First-principles data

pristine In0.5Ga0.5As(110), Ru atom (bonded to 4 O, and to As of the surface) of intact adsorbed RuO4, at a coverage of 0.69/nm²
functional: r²SCAN+rVV10
remark: the alloy is an ordered stand-in; a bond of the surface opens
d_min(Ru–O): 1.65 Å
largest bond length d(Ru–O): 1.94 Å
adsorbate–surface Ru–As bond length: 2.43 Å
height relative to the topmost heavy atom of the surface before adsorption: 0.7 Å